Task: estimate the r2SCAN+rVV10 result for the ligand transfer F* + SiCl2(CH3)2 → Cl* + SiFCl(CH3)2, which hands Cl to a top Al atom (originally bonded to 2 O and 2 F) on non-crystalline Al2O3 with 7.2 F atoms per square nanometre (in-plane supercell area: 1.11 nm2) (remark: one patch of a glass that a learned potential made; the surface is metastable, as it has a lower form).
Answer: Bader charge of the reacting Al atom at the transition state 2.60 e, Bader charge of the reacting F atom at the transition state -0.89 e, Bader charge of the reacting Si atom at the transition state 2.94 e and Bader charge of the reacting Cl atom at the transition state -0.79 e